Compound, Case, Theory, Remark, Relative change in the a lattice constant if the cell were allowed to relax [%], Strain along the b lattice vector with the cell unconstrained [%], Relaxed-cell strain normal to the ab plane [%], Relative change in lattice parameter per unit dopant concentration [Å^3], Calculated band gap change due to dopant-induced lattice strain alone [eV]
β-Ga2O3 (space group C2/m) doped with 1.6×10²¹ cm⁻³ As (4.17% substitution on the Ga sublattice), "supercell with periodic neutral dopants, first shell 6 O, lattice vectors of the undoped host (r2SCAN), mirror (m) site symmetry", r2SCAN, "not checked against measurements; another form is close in energy, and other methods may prefer it", 0.697, 0.417, 0.277, 2.92, -0.109